{"formula": "InSb (indium antimonide)", "case": "thin (110)-oriented layer, ≈9-Å-thick layer", "xc": "GGA-PBE", "ionization energy [eV]": 4.59}
{"formula": "Cd3ZnS2Se2(010) slab", "sg": "Cm, no. 8", "case": "4.2 Å thick layer", "xc": "GGA-PBE", "ionization energy [eV]": 5.90}
{"formula": "orthorhombic Ag3Sn", "case": "In dopant on a Sn site, 12.5% In substitution", "xc": "GGA-PBE", "density of states within about 0.4 eV of the Fermi level [states/eV per atom]": 0.279}
{"formula": "Sn3Ge3Se2STe3", "sg": "Cm, no. 8", "xc": "r²SCAN", "remark": "doubtful", "hole mass (harmonic mean over directions) [m_e]": 0.152}
{"formula": "Ga2SeS", "sg": "P-6m2, no. 187", "case": "In dopant on a Ga site (next to 1 Ga and 3 Se), site fraction 1/16", "xc": "PBE+D3(BJ)", "lattice constant a [Å]": 3.708, "lattice constant c [Å]": 15.79, "mean distance from the doped site to its 4 nearest neighbours [Å]": 2.592, "change in volume per atom [%]": 1.099}
{"formula": "Ti2NbN3", "sg": "I4/mmm", "case": "neutral N vacancy (next to 4 Nb and 2 Ti), 30-atom cell", "xc": "GGA-PBE", "density of states within about 0.4 eV of the Fermi level [states/eV per atom]": 0.457}
{"formula": "delta-molybdenum mononitride", "sg": "P6_3mc, no. 186", "case": "In dopant on a Mo site (site 1 of 2), site fraction 1/16", "xc": "GGA-PBE", "density of states within about 0.4 eV of the Fermi level [states/eV per atom]": 0.403}
{"formula": "YScInN3(010) slab", "sg": "Imm2, no. 44", "case": "7.0 Å thick layer", "xc": "optB88-vdW", "electron affinity [eV]": 2.92}